PBEsol gives Cl at the symmetric (10-12)[1-210] tilt GB in Ru (hcp) (solute coverage 1.46 atoms/nm²) (remark: the same calculation in r2SCAN missed its lab check) an impurity segregation energy at its preferred segregation site, relative to its preferred site in bulk ruthenium (negative if bound) of -1.09 eV.